Compound, Case, Theory, Remark, Base-10 logarithm of the unimolecular rate constant from the adsorbed state in s⁻¹ at 250 °C
a-HfO2 (6.7 OH/nm²), "reaction O-[C6H12BO2]* + HfCl4 → O-HfCl3* + [C6H12BO2]Cl at a full inhibitor layer of pinacolborane (bound by HBpin + H* → BC6H12O2* + H2; 3.3 per nm²), less one molecule per cell,, 1.19 nm² cell, gas at 10 Pa", transition-state theory on optB88-vdW//r2SCAN+rVV10, not checked against measurements; one patch of a glass that a learned potential made; with estimated vibrations, 1.1